Simulation summary

| compound | symmetry | system | functional | remark | electron effective mass m* [mₑ] |
|---|---|---|---|---|---|
| C22H12O2 | P1, no. 1 | - | rVV10 | - | 1.59 |
| InAlGe2O7 | C2/m, no. 12 | - | PBEsol | - | 0.30 |
| CS2 | Pnma | - | r2SCAN+D3(BJ) | doubtful | 1.47 |
| brownmillerite-type Sr2In2O5 | - | - | PBEsol | - | 0.29 |
| parawollastonite-type CdSiO3 | - | - | AM05 | - | 0.38 |
| Sr2TeCl2 | R-3m | - | r2SCAN+D3(BJ) | - | 0.58 |
| ordered InSb2O4Br0.5Cl0.5 | I4/mmm, no. 139 | - | TASK | - | 0.30 |
| scheelite-type LuVO4 | - | - | r²SCAN | - | 2.25 |
| CCl3F3Sn | C2/m, no. 12 | - | rVV10 | doubtful | 2.03 |
| BeHg3S4 | P-43m | at 2 GPa | HSE06 | - | 0.15 |
| CsMg4SbAs2 | P4/mmm, no. 123 | - | PBEsol | doubtful | 0.18 |
| RbNiO6I | P312, no. 149 | - | TASK | doubtful | 3.31 |